{"compound": "Mo40B24S", "space_group": "P422", "system": "no spin", "method": "r2SCAN", "computed band gap [eV]": 0.0}
{"compound": "rhombohedral BrCdI", "space_group": "R3m", "method": "r2SCAN+rVV10", "total magnetic moment per atom [μ_B/atom]": 0.0}
{"compound": "orthorhombic chromium nickel phosphide CrNiP", "space_group": "Pnma", "method": "r2SCAN", "E_form [eV/atom]": -0.6}
{"compound": "ScNiZn", "space_group": "Cmcm", "method": "r2SCAN, Reuss's bound at 300 K", "Reuss bulk modulus K_R at 300 K (r2SCAN) [GPa]": 109.1}